First-principles data

hexagonal Cd2La2AgKF12 in P-6 | PET-MAD-S 1.6 (machine-learned potential) | bulk modulus 86 GPa
rhombohedral GaPtMg2O6 in R3, neutral missing O atom (site 1 of 2), 40 atoms/cell | vdW-DF3-opt2 | density of states within about 0.4 eV of the Fermi level 0.397 states/eV per atom
monoclinic In3P2Sb in P2_1, Sn incorporated on the Sb sublattice, substitution level 1/4 | HSE06 | theoretical gap between filled and empty levels 0.000 eV
orthorhombic MoZr2Si6 (001) surface in C222, 13.4 Å thick film | HISS+SOC | work function 3.34 eV